Simulation summary

We ran EAM (force field) on TaMo3 in Pm-3n and found that its mean atomic volume is 16.5 A^3/atom.